Computed values

gaseous PCl2(SMe)⁻, doublet, anion of: dichloro(methanethiolato)phosphine | ωB97X-D3(BJ) | Hirshfeld spin population on the methanethiolato ligand: 0.17